Computed values

| Formula | Space group | Case | Theory | Remark | Surface energy [J/m2] |
|---|---|---|---|---|---|
| orthorhombic Nb₂W₂Mo(110) surface | Fmm2 | film thickness 9.1 Å | r²SCAN+SOC | doubtful: it includes the strain energy of another functional's geometry | 3.2 |
| orthorhombic BaCaGe(100) surface | Pnma | film thickness 8.5 Å | WC | - | 1.0 |
| beta-TaNO | P21/c | (100) surface, 14.7 Å film | DFT (r2SCAN) | - | 1.5 |
| Sc2ZnN | Cmcm | (001) surface, 13.3 Å film | hybrid DFT (HSE06) | doubtful: it includes the strain energy of another functional's geometry | 1.4 |